First-principles data

r²SCAN gives Al2BOs2Y2 [I4/mmm] a density of 7.97 g/cm³, a cohesive energy of 5.96 eV/atom and a states at Fermi level of 0.44 per eV per atom.
DD-r²SCANH with spin-orbit coupling gives CuScS2 [P3m1] an excess of the least direct gap over the band gap by DD-r2SCANH of 0.71 eV.